{"compound": "C8H20Cl2N2O3Pt", "space_group": "P-1, triclinic", "method": "r²SCAN+rVV10 shifted to the HSE06 gap", "n(0)": 1.74, "high-frequency dielectric constant ε∞": 3.02, "real refractive index (589 nm)": 1.77, "static electronic birefringence": 0.050, "birefringence Δn at 589 nm": 0.062, "Abbe value": 31}
{"compound": "Na3Am2(BO3)3", "space_group": "Amm2, orthorhombic", "method": "r²SCAN shifted to the HSE06 gap", "n(0)": 1.72, "high-frequency dielectric constant ε∞": 2.96, "real refractive index (589 nm)": 1.74, "static electronic birefringence": 0.015, "birefringence Δn at 589 nm": 0.023, "Abbe value": 44}